monoclinic zirconia, Mg_Zr–C_O, charge 0, spin 1, on the O site with 3 Zr at a mean 2.09 Å, about C1 symmetry, nucleus: Zr with 6 O at 2.04 to 2.32 Å and 1 C at 2.52 Å, 2.52 Å from the atom with the most spin by DD-PBE0 on HSE06 geometries (remark: the sign means little, as η is near 1) → quadrupole interaction constant eQV_zz/h for zirconium-91 -45.0 MHz
zircon (ZrSiO4), P_Si–P_Si, charge +1, spin 1/2, about Cs symmetry, nucleus: Zr with 8 O at 2.18 to 2.37 Å, with the most spin by HSE06 (remark: not checked against measurements; this charge is never the stable one) → quadrupole interaction constant eQV_zz/h for zirconium-91 -65.4 MHz, η 0.13